Calculated properties

Task: estimate the GGA-PBEsol result for Ti4MnMoNi2 (P4/mmm, No. 123).
Answer: lowest optical phonon at the zone centre (negative if imaginary) 110.9 cm⁻¹

Task: estimate the HSE result for chalcopyrite BeCN2 (I-42d, No. 122).
Answer: calculated band gap 5.20 eV

Task: estimate the r²SCAN result for SnGe (C2/m, No. 12) (-3.6% biaxial strain in the (010) plane).
Answer: volume 21.8 Å³/atom

Q: What does r²SCAN+D3(BJ) give for C10H6P4O4 (Fmmm, No. 69)?
A: The density is 1.595 g/cm³, the mean distance to the nearest neighbour is 1.252 Å, the lattice constant a is 6.446 Å, the lattice constant b is 11.19 Å, the lattice constant c is 18.13 Å and the mean distance from the P site to its first shell of neighbours is 1.728 Å.